Simulation summary

Formula; Space group; Method; Remark; Result; expt.
P42/mbc PdSe(001) on P4/nmm CaHI(001); -; r2SCAN+rVV10; -; "work of separation 0.456 J/m²; shortest distance across 2.75 Å; interface dipole 0.439 eV"; -
P-3m1 SrMg2As2(0001) on Fd-3m Ge(111); -; r2SCAN+rVV10; -; "work of separation 1.12 J/m²; shortest distance across 2.55 Å; interface dipole -1.17 eV"; -
Rh(001)/ZnF2(110); -; r2SCAN+rVV10; -; spacing 1.88 Å; -
Au(001) on ZrO2-ended BaZrO3(001) (cubic perovskite structure); -; r2SCAN+rVV10; this method failed a lab check: a work of adhesion's change between two substrates; "work of separation 0.990 J/m²; work of adhesion (at most twice the metal's surface energy) 0.990 J/m²; contact angle 107 degrees"; -
tetragonal NbP(001) on monoclinic In2Ge2O7(010); -; r2SCAN+rVV10 with HSE06 band edges; this method failed a lab check: a barrier's change between two metals on one substrate; "electron barrier 0.0134 eV; hole barrier 3.86 eV"; -
film of hexagonal Hf(10-10) on cubic Nb3Al2C(100); -; r2SCAN+rVV10; -; "work of separation 4.59 J/m²; shortest distance across 2.19 Å; contact potential 0.0433 eV"; -
In0.375Al0.5Ga0.125Sb/AlAs0.0625Sb0.9375 on GaSb(001); -; HSE06 + SOC; -; "electron barrier from the first layer into the second 0.0536 eV; hole barrier from the first layer into the second 0.375 eV; calculated first layer's gap 1.07 eV; calculated second layer's gap 1.50 eV"; -
Bi3Pt on top of HfO2; -; DFT-r2SCAN; a learned potential made the glass; "work function of the parted electrode 4.02 eV; unrelaxed work of separation 0.222 J/m²"; -
Fm-3m HoAs(100) on I41/amd ThCl4(001); -; r2SCAN+rVV10; -; "shortest distance across 2.79 Å; interface dipole -0.357 eV"; -
Si/Si0.78125Ge0.1875Sn0.03125 heterojunction, (001) orientation, at the in-plane lattice constant of Si; -; HSE06 + SOC; -; "electron barrier from the first layer into the second 0.0443 eV; hole barrier from the first layer into the second -0.324 eV; calculated first layer's gap 1.12 eV; calculated second layer's gap 0.843 eV"; -
film of hexagonal Dy(0001) on bcc V(111); -; r2SCAN+rVV10; -; "work of separation 3.36 J/m²; shortest distance across 2.63 Å; contact potential -0.580 eV"; -
cubic YPd3(110) on cubic BP(110); -; r2SCAN+rVV10 with HSE06 band edges; this method failed a lab check: a barrier's change between two metals on one substrate; "electron barrier 1.35 eV; hole barrier 0.600 eV"; -
C3 La2 N6; C2/m; DFT-r2SCAN; -; formation energy -0.92 eV per atom; C3 La2 N6 (phase not stated): formation enthalpy -229 kcal/mol, or -0.903 eV/atom (298 K)
film of cubic Xe(100) on hexagonal CuScO2(10-10); -; r2SCAN+rVV10; -; "work of separation 0.171 J/m²; shortest distance across 3.45 Å; interface dipole -0.141 eV"; -
Al2 Ga2 La1; I4/mmm; DFT-r2SCAN; -; formation energy -0.55 eV per atom; -
film of fcc Cu(111) on cubic CdTe(110); -; r2SCAN+rVV10; -; "shortest distance across 2.57 Å; interface dipole 0.536 eV"; -
bilayer with MgCl2 on top of WSTe; -; r2SCAN+rVV10; -; "binding energy 12.0 meV/Å²; spacing 3.60 Å; interface dipole -0.130 eV"; -
bilayer with ScOBr on top of PdSe2; -; r2SCAN+rVV10 with HSE06 band edges; -; electron barrier from the lower sheet into the upper 0.414 eV; -
film of cubic C(111) on tetragonal MgF2(110); -; r2SCAN+rVV10; -; "work of separation 0.285 J/m²; shortest distance across 2.61 Å; interface dipole -1.10 eV"; -
FeIr on top of Al2O3; -; r2SCAN with HSE06 band edges; "a learned potential made the glass; doubtful"; hole barrier 3.57 eV; -
film of monoclinic ScAl3N4(010) [wurtzite (11-20)] on tetragonal CuInS2(103); -; r2SCAN+rVV10; -; "work of separation 1.16 J/m²; shortest distance across 1.80 Å; interface dipole -1.60 eV"; -
tetragonal BiOBr(001) with a trigonal SnSe2(0001) overlayer; -; r2SCAN+rVV10 with HSE06 band edges; -; "valence offset (film less substrate) 1.36 eV; conduction offset (film less substrate) -0.168 eV"; -
bcc Na(110) on cubic ScPtSb(110); -; r2SCAN+rVV10 with HSE06 band edges; this method failed a lab check: a barrier's change between two metals on one substrate; "electron barrier 0.907 eV; hole barrier -0.130 eV"; -
Ta(110) on ZrO2(100) (polar orthorhombic hafnia structure); -; r2SCAN+rVV10; -; spacing 1.35 Å; -
film of rock-salt LaBi(100) on cubic AlAs(110); -; r2SCAN+rVV10; -; "shortest distance across 2.74 Å; interface dipole -0.609 eV"; -
I-43d Th3P4(100) on Fd-3m Si(100); -; r2SCAN+rVV10 with HSE06 band edges; -; "valence offset (film less substrate) 0.218 eV; conduction offset (film less substrate) -0.352 eV"; -
tetragonal SnO(001) with a trigonal ZrS2(0001) overlayer; -; r2SCAN+rVV10 with HSE06 band edges; -; "valence offset (film less substrate) -1.35 eV; conduction offset (film less substrate) 0.0814 eV"; -
GaP0.75As0.25/Al0.9375In0.0625As heterojunction, (001) orientation, at the in-plane lattice constant of In0.1875Ga0.8125P; -; HSE06 + SOC; -; "electron barrier from the first layer into the second -0.373 eV; hole barrier from the first layer into the second 0.0649 eV; calculated first layer's gap 2.02 eV; calculated second layer's gap 1.72 eV"; -
Ca(111)/Al-ended Nb2AlC(0001); -; r2SCAN+rVV10; -; "work of separation 1.83 J/m²; work of adhesion (at most twice the metal's surface energy) 1.12 J/m²; contact angle 0 degrees; spacing 2.49 Å"; -
cubic ZrO2(111) with a tetragonal YPO4(100) overlayer; -; r2SCAN+rVV10 with HSE06 band edges; -; "valence offset (film less substrate) -0.456 eV; conduction offset (film less substrate) 2.42 eV"; -
film of fcc Ag(111) on monoclinic MgWO4(010); -; r2SCAN+rVV10; -; "shortest distance across 2.55 Å; interface dipole 0.633 eV"; -
CH on GeSe; -; r2SCAN+rVV10; -; "binding energy 16.0 meV/Å²; spacing 2.70 Å; interface dipole -0.190 eV"; -